{"formula": "ordered Hf₀.₅Zr₀.₅Ta₂MoC₃", "sg": "Pm, monoclinic", "case": "under biaxial strain of +1.5% in the (010) plane, other dimensions fixed", "xc": "DFT (PBEsol)", "calculated band gap [eV]": 0.0}
{"formula": "Sc₂CdCs₄Cl₁₂", "sg": "R3̄m, rhombohedral", "xc": "MS0", "volume [Å³ per atom]": 31}
{"formula": "Mg2MnIBr5", "sg": "Cm", "case": "spins alternating (110) planes", "xc": "vdW-DF2", "remark": "doubtful: it includes the strain energy of another functional's geometry", "energy relative to the ferromagnetic start [meV per Mn atom]": -4.54}
{"formula": "Al₄CuCo₂Ru", "sg": "I4/mmm, tetragonal", "xc": "WC", "calculated band gap [eV]": 0.0}